Calculated properties

With r2SCAN on HSE06 geometries, we obtain for Si on Hf's site next to Ti on Hf's site in HfO2 [Pca21] (charge -3, spin 3/2, about C1 symmetry) (remark: a state with opposed spins is lower; the ground state is unsure; the electron may be partly the host's own) a net spin on all the Hf atoms of 0.18 electrons, a net spin on all the O atoms of 0.61 electrons, a net spin on all the Si atoms of 0.61 electrons and a net spin on all the Ti atoms of 1.60 electrons.
With PBEsol ΔSCF on r2SCAN+rVV10 geometries, we obtain for a Cl atom (in Cl3Si; bonded to Si; one of 2 alike) of the adsorbed product of the step Si2Cl6 → SiCl3* + SiCl3* (SiCl3 = trichlorosilyl) on bare TiN(100) (coverage 0.86 per nm²) (remark: its lab check passed, but had no case like this; the product may have lower forms; a charge-transfer final state, so the main line may lie higher) a core-level Cl 2p3/2 binding energy (from the Fermi level, calibrated to one measured line) of 199.77 eV.
Calculations on the reaction O-H* + BCl3 → O-BCl2* + HCl (first ligand exchange) on OH-terminated α-cristobalite SiO2(101), 4.9 single SiOH/nm² (periodic surface cell, 1.63 nm²) with transition-state theory on HSE06-D3(BJ)//r2SCAN+rVV10 (remark: r2SCAN+rVV10 missed its lab check on barriers; a lower path may exist; other bonds change too) yield a log10 of the rate constant of crossing the barrier in s⁻¹ (from the adsorbed state, 100 °C) of 7.1 and a log10 of the rate constant of crossing the barrier in s⁻¹ (from the adsorbed state, 200 °C) of 8.2.
Calculations on an O atom (bonded to 4 In; 3.14 Å from the defect) at an O vacancy (charge 0; the missing O was bonded to 1 In and 2 Zn; nearest metals Zn at 1.6 Å, Zn at 1.6 Å, In at 1.8 Å, In at 3.1 Å and In at 3.6 Å) in amorphous indium-zinc oxide (5:1 In:Zn) with DFT-r2SCAN (remark: not checked against measurements; a learned potential made the glass; with the core hole its sign may differ) yield an initial-state O 1s binding-energy shift (relative to its element's mean in the defect-free film) of 0.18 eV and an initial-state O 1s binding-energy shift (relative to the same atom without the defect) of -0.11 eV.
Calculations on Ga-site Zn next to a vacant As site in cubic GaAs (total magnetic moment 0 μB for q = +2 and 1 μB for q = +1) with DD-r2SCAN (remark: one charge is never the lowest (negative U); such values missed their lab check) yield a relaxation energy (charge +2, from the geometry of charge +1) of 0.55 eV, a Huang Rhys factor (charge +2, from the geometry of charge +1) of 43, an effective phonon energy (charge +2, along the +2/+1 configuration coordinate) of 13 meV, a relaxation energy (charge +1, from the geometry of charge +2) of 0.39 eV, a Huang Rhys factor (charge +1, from the geometry of charge +2) of 31 and an effective phonon energy (charge +1, along the +2/+1 configuration coordinate) of 12 meV.
Calculations on the gas-phase dissociative ionization e⁻ + IrCp(PH3) → IrCp⁺ + PH3 + 2 e⁻ with CCSD(T)//ωB97X-D3(BJ) (remark: not checked against measurements) yield a thermochemical threshold energy at 0 K of 8.84 eV.
With HSE06 on r2SCAN geometries, we obtain for an H atom (neighbours Zn at 1.62 Å (which has 3 O), Ga at 1.76 Å (4 O); nearest O at 2.25 and 2.48 Å) at interstitial H (charge -1; as H on metal; nearest metals Zn at 1.6 Å, Ga at 1.8 Å, Ga at 2.7 Å, Ga at 2.8 Å and Ga at 2.8 Å) in amorphous gallium-zinc oxide (5:1 Ga:Zn) (remark: such values missed their lab check, which had only other elements; a learned potential made the glass; usually not the lowest form at this charge) a quadrupole coupling C_Q of ²H of 0.078 MHz and a field-gradient asymmetry η of 0.21.
With DFT-HSE06, we obtain for Al-site Hf next to a vacant Al site in theta-Al2O3 (charge -1, spin 1/2, on the Al site with 4 O at a mean 1.77 Å and the Al site with 6 O at a mean 1.93 Å, about Cs symmetry, nucleus: Al with 6 O at 1.80 to 2.08 Å, part of the defect, 6.32 Å from the atom with the most spin) a quadrupole coupling eQVzz/h of ²⁷Al of -11.0 MHz, a field-gradient asymmetry η of 0.56 and a net spin on the atom (in its Voronoi cell) of 0.000 electrons.
Calculations on the band of the rock of GeH2 bonded to two Ge (mixed with the motion of the slab's own bonds; rock of GeH3 bonded to Ge; one mode per cell) at the reacting site after the step Ge2H6(g) → Ge2H5* + H* (at the two atoms of one dimer (bare Si and bare Ge)) on otherwise H-covered Si(001)-2×1 (2.4 nm² cell) with DFT-PBEsol (remark: the product may have lower forms; less sure, as it couples to atoms that were held) yield a harmonic wavenumber of 302 cm-1.
Calculations on N_O with added F near the a-Al2O3/a-InGaZnO4 interface (6.5 angstroms inside the InGaZnO4 (amorphous) from interface 1) with HISS (remark: one site in one model; includes a wider rearrangement of the stack; a lower state of another sort isn't counted; an unsure charge correction; its depth differs with its charge; not checked against measurements) yield a binding energy (positive if bound) relative to a free F atom (charge +5 before and after) of 3.08 eV and a binding energy (positive if bound) relative to a free F atom (Fermi level at mid-gap of amorphous InGaZnO4) of 3.95 eV.
Calculations on Hf-site Au in ordered Hf0.5Zr0.5O2 [Pc, #7] (total magnetic moment 0 μB for q = +1 and 1 μB for q = 0) with DD-r2SCAN (remark: from an extrapolated curve; such barriers missed their lab check, and real ones can be far lower) yield a classical capture barrier from the configuration-coordinate curves (electron capture at charge +1) of 2.23 eV.
With RPBE + harmonic transition-state theory on rescaled rev-vdW-DF2 geometries and vibrations, we obtain for outward diffusion of F at the Ni/Si-terminated NiSi(111) surface (axes b < a < c, the most weakly bound atom of an adsorbed layer of 5.2 F atoms/nm² (4 per cell), with the others left on the surface, from its most stable site 2.15 to 4.3 Å deep to that up to 2.15 Å deep) (remark: not checked against measurements) a log10 of the rate constant in s⁻¹ (200 °C) of 4.2, a log10 of the rate constant in s⁻¹ (300 °C) of 5.7 and a log10 of the rate constant in s⁻¹ (400 °C) of 6.7.